At the HSE06+D3(BJ) level, Zr2TaSeS4Te (#8) shows an atomic volume of 22 Å³ per atom.